hexagonal diamond Si (space group P6₃/mmc, #194) by GFN1-xTB (tight binding) => energy relative to the diamond structure 17.49 meV/atom